* cesium potassium molybdenum fluoride Cs2KMoF6 (Fm-3m): BEEF-vdW energy of formation -2.82 eV/atom